First-principles data

compound, space group, case, method, remark, ionization potential (IP) [eV]
(001)-oriented scheelite EuVO4 surface, -, t_film = 11.3 Å, r²SCAN, -, 7.28
LiTl2GaF6, P-3m1, "(11-20) surface, 11.7 Å film", r²SCAN, -, 7.52
LaTaO4, I41/a, "(001) surface, 11.5 Å film", PBEsol, -, 6.86
Te2As2Se, -, sheet, LDA, -, 5.04
(001)-oriented Sc5Ga2N7 surface, "C2/m, No. 12", t_film = 13.7 Å, r²SCAN, -, 3.75
(10-10)-oriented MgZn2F6 surface, "P-31m, No. 162", t_film = 4.4 Å, r²SCAN, -, 8.01
(110)-oriented MnO2 surface, "I4/m, No. 87", t_film = 20.6 Å, PBEsol, not the ground state, 6.74
EuZnSbF, -, "(100) film, about 8 Å thick", r²SCAN, -, 2.92
ScAsTe, Pnma, "(010) surface, 7.8 Å film", r2SCAN+SOC, -, 4.77
(010)-oriented NdY3S6 surface, "P21/m, No. 11", t_film = 5.9 Å, HSE06, -, 5.91
ordered MoS0.6Se1.4, "Cm, No. 8", "2D sheet, 1 layer thick", HISS+SOC, doubtful, 5.98
(010)-oriented Cs2TlSb surface, "Imm2, No. 44", t_film = 9.4 Å, TASK, -, 1.25
(10-10)-oriented Cs2ThI6 surface, "P-3m1, No. 164", t_film = 7.2 Å, r²SCAN, -, 5.83
BiAsSe3, "R3m, No. 160", "2D sheet, layer count 2", optB88-vdW, doubtful, 5.81
(001)-oriented RhTaO4 surface, "P2/c, No. 13", t_film = 5.1 Å, HSE12s, -, 7.17
CuBiO3, P21/c, "(001) surface, 4.2 Å film", PBEsol+U, -, 5.44
ZrP2O6F2, "P-3m1, No. 164", "2D sheet, layer count 2", LDA, -, 8.23
(110)-oriented LiFeSi2O6 surface, "C2/c, No. 15", t_film = 12.6 Å, HLE16, not the ground state, 9.05
Cs2Zn2STe2, C2/m, "(110) surface, 4.1 Å film", HISS+SOC, -, 4.82
(100)-oriented AgInSe2 surface, "Pna21, No. 33", t_film = 14.6 Å, rev-vdW-DF2, -, 5.71
(100)-oriented HfGeO4 surface, "I41/amd, No. 141", t_film = 10.0 Å, TASK, -, 7.54
ordered Sn0.6Ge0.4Se2, "C2/m, No. 12", "2D sheet, 1 layer thick", HSE12, -, 6.51
(100)-oriented KAuCl2 surface, "C2/m, No. 12", t_film = 4.1 Å, HISS+SOC, -, 7.24
HfPtSe2Te2, -, 2D sheet, r²SCAN, doubtful, 5.10